DFT results

Ca3CdO4 [Pmmm, orthorhombic]
functional: DFT (PBEsol)
remark: without LO-TO splitting
highest Γ-point phonon frequency: 454 cm^-1